Computed values

With DFT-PBEsol, we obtain for the band of the bend of CH bonded to two C and Ru (mixed with the C-C stretch of CH3 bonded to C; C-C stretch of CH2 bonded to C and Ru; the higher in wavenumber of 2 such; one mode per cell) at the reacting site after the step O-H* + Ru(EtCp)(dmpd) → O-Ru(dmpd)* + EtCpH (dmpd = 2,4-dimethylpentadienyl) on SiO2(101) (α-cristobalite, 4.9 single silanols/nm²) (computational cell 1.6 nm² in area) (remark: not checked against measurements; the product may have lower forms) a surface-normal component of the infrared intensity per cell of 0.0 km/mol.